Computed values

| formula | symmetry | system | method | remark | result |
|---|---|---|---|---|---|
| rock-salt ZrN | - | substitutional oxygen impurity at the nitrogen site, 1-in-16 replacement | DFT-PBEsol | - | lattice constant a 4.546 Å; mean distance from the doped site to its 6 nearest neighbours 2.354 Å; change in volume per atom 0.115 % |
| α-Si$_3$N$_4$ | No. 159 | substitutional oxygen impurity at the nitrogen site (site 4 of 4), 1-in-16 replacement | rev-vdW-DF2 | doubtful: it includes the strain energy of another functional's geometry | substitution energy 1.23 eV |
| TiWC$_2$ | No. 166 | substitutional chlorine impurity at the carbon site, 1-in-26 replacement | DFT (LDA) | - | density of states within about 0.4 eV of the Fermi level 0.319 states/eV per atom |
| TiVSe$_2$Te$_2$ | No. 6 | - | DFT (LDA) | - | net magnetic moment 0.15 μB/atom |
| half-Heusler ZrCoSb | - | substitutional sulfur impurity at the antimony site, 1-in-8 replacement | DFT-r2SCAN | - | substitution energy 1.20 eV |
| Fe$_3$Au$_5$ | No. 10 | - | DFT (LDA) | - | net magnetic moment 1.04 μB/atom |
| Pb2Sn2SeS3 | Fmm2 | - | PET-OMAD-S (machine-learned potential) | - | formation energy -0.50 eV/atom |
| MgZn$_4$Te$_5$ | No. 8 | substitutional antimony impurity at the tellurium site (site 5 of 5), 1-in-15 replacement | SevenNet-0 (machine-learned potential) | - | substitution energy 0.93 eV |
| CuInAl | No. 38 | substitutional mercury impurity at the indium site (next to 9 Al, 4 Cu and 2 In), with 25% mercury | DFT-PBE | - | density of states within about 0.4 eV of the Fermi level 0.356 states/eV per atom |
| t-ZrO$_2$ (1 0 0) | - | 10.8 Å thick film | HSE06@PBE | - | ionization energy 7.02 eV |
| ordered MoS$_{0.5}$Se$_{0.5}$Te | No. 156 | indium-for-molybdenum substitution (next to 3 S and 3 Te), 1 in every 8 substituted | rev-vdW-DF2 | - | substitution energy 3.37 eV |
| Li$_2$PdO$_2$ (0 1 0) | No. 71 | 7.6 Å thick film | DFT-PBE | - | ionization energy 4.11 eV |